Simulation summary

* gas-phase reaction SnCl3Br → SnCl2Br + Cl: a collision-limit estimate on r²SCAN-D4//PBE0-D3(BJ) (remark: not checked against measurements) log10 of the upper limit to the high-pressure-limit rate constant (s⁻¹) at 200 °C -19.6, log10 of the upper limit to the high-pressure-limit rate constant (s⁻¹) at 300 °C -13.1, log10 of the upper limit to the high-pressure-limit rate constant (s⁻¹) at 400 °C -8.6
* hexagonal TaN (P-6m2), Ni_i migration: optB86b-vdW on r²SCAN geometries (remark: not checked against measurements) migration energy in the (001) plane 4.16 eV, upper bound on the 3D migration barrier 4.59 eV, solution energy at the highest saddle point, relative to bulk Ni 10.51 eV
* bromine-passivated Si(100)-2×1 surface with one bromine atom on each dimer atom, etch step (*Si)2(*SiBr)SiBr + H2O(g) → (*Si)2SiBr(OH) + *SiHBr (H2O breaking the Si-Si dimer bond), A_cell = 1.18 nm²: r²SCAN+rVV10 (remark: this method missed its lab check on barriers) ΔE‡ relative to the adsorbed reactants 1.73 eV, E(TS) − E(separated reactants) 1.54 eV, reverse activation energy 1.41 eV
* three-coordinated Si defect (2 × Si, 1 × O neighbors) near the interface of Si(001) with HfO2, 0.6 Å into the Si from interface 2, the lower (001) face of Si against HfO2, total charge 0, reaction: Si-H + H′2 → Si-H′ + HH′: HISS (remark: one path at one site in one model; the reactants have a lower arrangement; the same calculation in HSE06 missed its lab check) barrier for the forward reaction 1.84 eV
* Re2SbO6 (C2/c), r2SCAN structure, axes b < c < a: LAK resistivity times electron mean free path (same λ for all states, from the directional mean of the conductivity) 29.6 ×10⁻¹⁶ Ω m²
* Co(0001) precovered with one monolayer of H in threefold fcc hollows, reaction BuSH → SBu* + H* (by S-H scission; BuSH = butanethiol), in-plane cell area 0.84 nm²: rev-vdW-DF2//r²SCAN+rVV10 (remark: not checked against measurements) final-state energy with products adsorbed, relative to reactants at infinite separation 0.30 eV
* otherwise bare Si(001)-(2×1) with one C atom immediately beneath the site, reaction GeH3* → GeH2* + H* (decomposition of an adsorbed fragment; the group's H moves to a surface Si atom that is three or more bonds from its site, and its Ge atom bonds to a surface Si atom that is two bonds from its site) at the two atoms of one dimer (Si-GeH3 and Si-H), in-plane supercell area 2.36 nm²: rev-vdW-DF2//r²SCAN+rVV10 (remark: r2SCAN+rVV10 missed its lab check on barriers; other bonds change too) barrier height 0.69 eV, reverse activation energy 2.13 eV
* hexagonal Ru (P63/mmc), under (0001)[1-100] shear, all other stress components relaxed: r²SCAN Ru–Ru distance for the most elongated Ru–Ru neighbor pair under 0% shear strain 2.641 Å, Ru–Ru distance for the most elongated Ru–Ru neighbor pair under 1.4% shear strain 2.659 Å, Ru–Ru distance for the most elongated Ru–Ru neighbor pair under 3.5% shear strain 2.690 Å, Ru–Ru distance for the most elongated Ru–Ru neighbor pair under 7% shear strain 2.749 Å, Ru–Ru distance for the most elongated Ru–Ru neighbor pair under 10.5% shear strain 2.828 Å, Ru–Ru distance for the most elongated Ru–Ru neighbor pair under 12.2% shear strain 2.878 Å
* amorphous In-Ga-Zn-O (In:Ga:Zn = 2:3:1), Zn atom (bonded to 4 O at 1.91 to 2.11 Å), quenched sample no. 2, free of defects: r²SCAN (remark: such values missed their lab check; a learned potential made the glass) ⁶⁷Zn quadrupolar coupling constant C_Q 15.4 MHz, asymmetry parameter of the nuclear quadrupole interaction 0.29
* substitutional Ni on Al sites at the Σ27 (1 -4 1)/(-11 -4 5) asymmetric grain boundary (35.4°) of CsCl-type NiAl, lowest-energy of the configurations sampled, 7.66 antisite atoms nm⁻²: r²SCAN + Landauer transport (remark: this method missed its lab check on pure metals' clean boundaries; may depend on the cell's size) RA 0.941 fΩ m², average reflection probability R for electrons incident from the (1 -4 1) grain 48.3 %, average reflection probability R for electrons incident from the (-11 -4 5) grain 49.5 %, Landauer conductance per unit cross-sectional area 0.5194 ×10¹⁵ S/m²
* oxygen–lutetium neutral-atom pair in isolation, lowest electronic state found, interaction energy divided by the bare nuclear Coulomb repulsion: scalar-relativistic r²SCAN (remark: not checked against measurements) screening function Φ(R = 1.1 Å) 0.00306, screening function Φ(R = 1.2 Å) 0.00157, screening function Φ(R = 1.3 Å) 0.000478, screening function Φ(R = 1.4 Å) -0.000316, screening function Φ(R = 1.5 Å) -0.000876
* amorphous Al2O3 film surface with an areal OH density of 7.2/nm², reaction Mo(cht)(CO)3 → Mo(cht)(CO)2* + CO (Mo(cht)(CO)3 = tricarbonyl(cycloheptatriene)molybdenum) at a full inhibitor layer of ethanol (bound by EtOH + OH* → C2H5O* + H2O; 5.4 per nm²), less one molecule per cell,, in-plane cell area 1.11 nm²: ωB97M-V//r²SCAN+rVV10 (remark: not checked against measurements; a spectator ligand has slipped on or left its metal; one patch of a glass that a learned potential made; the slab has a lower form) final-state energy with products adsorbed, relative to reactants at infinite separation 1.22 eV
* gaseous RuMeF3, name: trifluoro(methyl)ruthenium: ωB97X-D3(BJ) (remark: a ground state's spin is unsure) Ru-C internuclear distance 2.002 Å, shortest central atom–ligand distance d(Ru–F) 1.841 Å, longest center-to-ligand Ru–F distance 1.846 Å, smallest angle between Ru–C and Ru–F bonds at the same Ru atom 94 °, largest C–Ru–F bond angle 97 °, smallest angle between two Ru–F bonds at the same Ru atom 98 °
* the gas-phase dissociative electron attachment e⁻ + Zn(CH2Ph)Cl → Zn(CH2Ph)⁻ + Cl: ωB97M-V//ωB97X-D3(BJ) (remark: not checked against measurements) minimum energy thermochemically required for the reaction at 0 K 3.27 eV
* cubic Nb (Im-3m), isolated 2.99 nm thick (100) slab, 18 monolayers: r²SCAN (remark: not checked against measurements) per-atom excess energy E_exc vs. bulk (0 K) 0.184 eV/atom, energy relative to bulk, normalised to the nominal surface area (T = 0 K) 2.40 J m⁻²
* amorphous In-Zn oxide (In:Zn = 1:5), Zn atom (bonded to 4 O; 2.36 Å from the defect) at interstitial H (charge -1; as H on metal; nearest metals Zn at 1.6 Å, Zn at 1.9 Å, Zn at 2.4 Å, Zn at 2.4 Å and Zn at 2.9 Å): r²SCAN (remark: not checked against measurements; a learned potential made the glass; usually not the lowest form at this charge; without the cell's charged background, about 0.2 eV higher per unit of positive charge; with the core hole its sign may differ) initial-state zinc 1s core-electron binding energy minus its mean value in the film without defects 0.16 eV, change in the atom's initial-state Zn 1s binding energy on introducing the defect 0.20 eV
* nonpolar o-phase (Pbcn) Hf0.5Zr0.5O2 (100) film with 6 layers of metal ions and vacuum on both sides, indexed on a 4.9 × 5.7 × 5.2 Å cell, Hf and Zr in alternate planes, in-plane lattice relaxed, with areas as cut, bare: HSE06 on r²SCAN+rVV10 geometries (remark: not checked against measurements; the k-mesh can miss a band edge) ionisation potential averaged over the two faces 8.52 eV, depth of the conduction band minimum below the vacuum level, averaged over both faces 2.76 eV, computed energy band gap (counting any surface states) 5.76 eV
* bulk CaF2 (Fm-3m), etch reaction CaF2(s) + 2 Hhfac(g) → Ca(hfac)2(g) + 2 HF(g): HSE06-D3(BJ)//r²SCAN+rVV10 (remark: only r2SCAN+rVV10 has a lab check's verdict) ΔE_overall per atom removed 2.81 eV
* alpha-quartz SiO2, defect pair of substitutional C on the O site and substitutional Ge on the Si site, charge state -2, C1 symmetry: HSE06 at r²SCAN's lattice average distance between the defect C atom and 2 neighboring Si atoms 1.766 Å
* gaseous RhCp(NMe3)⁺, doublet, cation of: (cyclopentadienyl)(trimethylamine)rhodium: ωB97X-D3(BJ) net Hirshfeld charge on the Rh atom 0.42 e, Hirshfeld fragment charge of Cp 0.19 e, Hirshfeld charge on the trimethylamine ligand 0.38 e, Hirshfeld spin population on the Rh atom 0.70, total Hirshfeld spin population of the C5H5 fragment 0.26, Hirshfeld spin population on the trimethylamine ligand 0.04
* FSG (SiOF) with 7 at.% F (modeled as Si36F8O68), reaction Si-F + HBr → Si-Br + HF of one molecule with one Si-F bond, for one representative 1.58 Å bond, attacked Si with Si–F 1.58 Å and Si–O 1.60, 1.62 and 1.62 Å, leaving F bonded to 1 Si: r²SCAN on r²SCAN+rVV10 geometries (remark: barely checked against measurements; the glass is a bond-switching model; probably about 0.2 eV too low, to judge by coupled cluster on molecules) transition-state energy relative to the gas-phase molecule and pristine glass 1.94 eV, ΔE‡ relative to the molecule's lowest minimum beside the bond 2.07 eV
* Al_Mo in free-standing monolayer 2H-MoS2: HSE (remark: such sites, shapes and spins missed their lab check) shortest Al–S bond length, charge state +1 2.38 Å, net Bader charge of Al in the +1 charge state 2.35 e, shortest Al–S bond length, charge state 0 2.40 Å, net Bader charge of Al in the 0 charge state 2.36 e, shortest Al–S bond length, charge state -1 2.38 Å, net Bader charge of Al in the -1 charge state 2.37 e
* Ge-Ge bond cleavage by HF in the germanium cluster model GeH(OH)2-GeH3 in water, microsolvated by 3 extra waters, 1 mol/L etchant, associative route: LC-ωPBE-D3(BJ)/SMD//B3LYP-D4 (remark: this method missed its lab check) ΔG_RC relative to isolated reactants (T = 25 °C) 19.3 kJ/mol, free-energy difference at 25 °C (first intermediate, an adduct, minus separated reactants) 60.8 kJ/mol, ΔG(separated reactants → TS2) for Ge–Ge bond cleavage at 25 °C 159.9 kJ/mol, Gibbs free energy change at 25 °C from the separated reactants to the second intermediate, with the bond broken and a new group bonded to the central atom 149.4 kJ/mol, free energy of the product complex with respect to the isolated reactants at 25 °C 4.5 kJ/mol
* C (Fd-3m), interstitial N, charge 0, spin 1/2, about C2v symmetry, nucleus: C with 4 C at 1.50 to 1.55 Å, 2.22 Å from the atom with the most spin, mean of 4 alike: r²SCAN on HSE06 geometries (remark: in a test radical the isotropic part was over 25% off the all-electron value) ¹³C isotropic hyperfine parameter a_iso 40.2 MHz, anisotropic ¹³C HFC A_aniso (A∥ = A_iso + 2A_aniso) 3.81 MHz
* vapor-phase elimination of atomic H from GeHI3 to give GeI3: CCSD(T)//ωB97X-D3(BJ) (remark: not checked against measurements) BDE at 0 K 3.01 eV
* amorphous InGaZnO4, Zn atom (bonded to 4 O; 3.85 Å from the defect) at an O vacancy holding one H (charge -1; as H on metal; the missing O was bonded to 2 In and 2 Zn; nearest metals In at 2.0 Å, Zn at 2.0 Å, In at 2.5 Å, Zn at 2.8 Å and Ga at 3.6 Å): r²SCAN (remark: not checked against measurements; a learned potential made the glass; it may ionize in a larger cell; metals trap two of the electrons, and in HSE06 such forms are almost never as stable as charge +1; without the cell's charged background, about 0.2 eV higher per unit of positive charge; with the core hole its sign may differ) initial-state zinc 1s core-electron binding energy minus its mean value in the film without defects -0.27 eV, change in the atom's initial-state Zn 1s binding energy on introducing the defect 0.09 eV
* Si₂Ge≡Si• defect at the SiO2/Si0.5Ge0.5(001) interface, Si0.5Ge0.5 pseudomorphic to Si, 0.8 Å into the Si0.5Ge0.5 from interface 2, Fermi level at the VBM of Si0.5Ge0.5, against H2 molecules: HSE (remark: one site in one model; not checked against measurements) ΔE_f (q = +1) from the H-terminated site 1.54 eV, ΔE_f (q = 0) from the H-terminated site 1.11 eV, ΔE_f (q = -1) from the H-terminated site 1.52 eV
* amorphous Si3N4 with 4.3 NH2 and 4.3 NH per nm², reaction N-H* + MoO2Cl2 → N-MoO2Cl* + HCl at a full inhibitor layer of acetylacetone (enol) (bound by Hacac + NH2* → C5H7O2* + NH3; 3.4 per nm²), less one molecule per cell,, 1.16 nm² cell, gas at 10 Pa: transition-state theory on optB88-vdW//r²SCAN+rVV10 (remark: not checked against measurements; its edge-sharing tetrahedra may be unusually reactive; one patch of a glass that a learned potential made; the slab has a lower form; with estimated vibrations) lg(r_net / s⁻¹) per site, competing pathways excluded, T = 250 °C -2.3, lg(r_net / s⁻¹) per site, competing pathways excluded, T = 400 °C -2.1, lg(r_net / s⁻¹) per site, competing pathways excluded, T = 550 °C -1.9
* amorphous HfO2 film surface with an areal OH density of 6.7/nm², inhibitor layer of imidazole (bound by imidazole + OH* → C3H3N2* + H2O), in-plane cell area 1.19 nm²: r²SCAN+rVV10 (remark: this method missed its lab check on layers' densities and losses; one patch of a glass that a learned potential made; the full layer is unfavourable at 200 °C and 100 Pa) stepwise reaction energy per added molecule for a coverage increase from 2.5 to 3.3 molecules/nm² 0.49 eV, stepwise reaction energy per added molecule for a coverage increase from 3.3 to 4.2 molecules/nm² 0.84 eV
* gaseous SiHF2⁺, singlet, cation of: difluorosilyl radical: ωB97X-D3(BJ) net Hirshfeld charge on the Si atom 1.06 e, net Hirshfeld charge on the H atom 0.08 e, charge on each fluorine atom by Hirshfeld partitioning -0.07 e
* elementary step Si3H8* + Br* → SiH3SiH2SiH2* + HBr* on C49-phase TiSi2(021) with Si termination (axis order a < c < b): r²SCAN+rVV10//rev-vdW-DF2 (remark: the same calculation in rev-vdW-DF2 missed its lab check; an adsorbate has partly split) transition-state energy relative to the separately adsorbed reactants 1.48 eV
* the aqueous cleavage of the Si-O bond of SiF-O at a corner of the cube Si8O12, whose other corners bear H (a cluster model of SiO2) by water, 3 further explicit waters, in pure water, associative path: ωB97M-V/SMD//B3LYP-D4 (remark: this method missed its lab check; the change with temperature is unreliable) free energy of activation ΔG_act (80 °C, max. rise from reactants or any prior minimum) 73.0 kJ/mol, log10 k (Eyring, per bond, k in s⁻¹, 80 °C, pure water) 2.1, free energy of activation ΔG_act (160 °C, max. rise from reactants or any prior minimum) 87.1 kJ/mol, log10 k (Eyring, per bond, k in s⁻¹, 160 °C, pure water) 2.5